First-principles data

## Ni2RhHf (P4/mmm), Co_Rh center, 1 of 8 replaced
DFT-r2SCAN results
substitution energy E_sub: 1.03 eV